Computed values

TiSn2Se6 in R-3, sheet, 2 layers / r2SCAN (remark: doubtful: the cells may differ in a second way, such as a distortion that only some of them made, so their differences needn't come from the stated change) / computed band gap Eg: 0.21 eV
Ba2PbTi3O9 in P3m1, No. 156 / HSE06 / computed band gap Eg: 3.84 eV